Computed values

Q: What does DFT-LDA give for calcium zinc germanide (Ca2Zn3Ge) (Pmc21)?
A: The electronic density of states near the Fermi level (within about 0.4 eV) is 0.372 states/eV per atom.